First-principles data

* TiTaC2 (space group P4/mmm), Nb substituting for Ti, 1 in 8: r²SCAN substitution energy 0.87 eV
* gray selenium (Se), substitutional iodine, on 1 of 27 sublattice sites: PBE+D2 (remark: doubtful: it includes the strain energy of another functional's geometry) substitution energy 0.52 eV